Simulation summary

vdW-DF3-opt2 run on Bi3NbO7 [C2221], +2.4% equibiaxial strain in (010) finished: calculated direct band gap = 2.163 eV
DD-RSH-CAM run on C16H4F6P2Te2 [P-1] finished: calculated direct band gap = 2.470 eV